First-principles data

Within PBEsol, NiAs-type ScTe is found to have a phonon-limited electrical resistivity at room temperature in the lowest-resistivity direction of 34.92 μΩ-cm, a maximum-to-minimum directional resistivity ratio of 1.60, a Ziman resistivity ρ_e-ph at T = 77 K of 8.07 μΩ-cm, a phonon-limited (1/ρ)(dρ/dT) at room temperature of 0.36 % per K, an electron mean free time in the Drude model at room temperature of 10.1 fs and a plasma frequency (PBEsol) of 3.23 eV. Ni2Si2Sr (#139) was studied in PBEsol, where its phonon-limited electrical resistivity at room temperature in the lowest-resistivity direction equals 22.37 μΩ-cm, its maximum-to-minimum directional resistivity ratio equals 1.00 and its resistivity of a square wire of width 8 nm at room temperature equals 31.0 μΩ-cm. Within r2SCAN, CaP2Pd2 (#139) is found to have a phonon-limited electrical resistivity at room temperature in the lowest-resistivity direction of 11.78 μΩ-cm. Within PBEsol, Cu2Si2Y (#139) is found to have a phonon-limited electrical resistivity at room temperature in the lowest-resistivity direction of 8.67 μΩ-cm, a maximum-to-minimum directional resistivity ratio of 1.10, a Ziman resistivity ρ_e-ph at T = 77 K of 1.17 μΩ-cm, a phonon-limited (1/ρ)(dρ/dT) at room temperature of 0.388 % per K, an electron mean free time in the Drude model at room temperature of 20.2 fs and a plasma frequency (PBEsol) of 5.13 eV. AuCu3-type ScIn3 (Pm-3m) was studied in PBEsol, where its phonon-limited electrical resistivity at room temperature in the lowest-resistivity direction equals 14.40 μΩ-cm, its maximum-to-minimum directional resistivity ratio equals 1.00 and its resistivity of a square wire of width 8 nm at room temperature equals 29.4 μΩ-cm. BeRe2 (#194) was studied in PBEsol, where its phonon-limited electrical resistivity at room temperature in the lowest-resistivity direction equals 15.35 μΩ-cm, its maximum-to-minimum directional resistivity ratio equals 1.30 and its resistivity of a square wire of width 8 nm at room temperature equals 27.2 μΩ-cm. Within r2SCAN, HK3 (#164) is found to have a phonon-limited electrical resistivity at room temperature in the lowest-resistivity direction of 7.99 μΩ-cm, a maximum-to-minimum directional resistivity ratio of 55.74, an electrical resistivity due to phonon scattering at 77 K, calculated with Ziman's formula and the r2SCAN functional of 1.42 μΩ-cm, a phonon-limited (1/ρ)(dρ/dT) at room temperature from r2SCAN of 0.45 % per K, a τ_Drude (300 K, r2SCAN) of 47.9 fs and a ħω_p (r²SCAN) of 2.93 eV. Within PBEsol, BaPtSr (#160) is found to have a phonon-limited electrical resistivity at room temperature in the lowest-resistivity direction of 29.70 μΩ-cm, a maximum-to-minimum directional resistivity ratio of 1.02, a Ziman resistivity ρ_e-ph at T = 77 K of 6.87 μΩ-cm, a phonon-limited (1/ρ)(dρ/dT) at room temperature of 0.34 % per K, an electron mean free time in the Drude model at room temperature of 31.1 fs and a plasma frequency (PBEsol) of 2.29 eV.